DFT results

* hexagonal Al₃Zr₄ [P6/mmm, no. 191], Al-rich by 0.2 at.%: PBEsol + dilute-defect thermodynamics (remark: the same calculation in r2SCAN missed its lab check on diffusion in compounds) Q_eff (Zr vacancy, ∥ c, 300 °C), formation plus migration 1.90 eV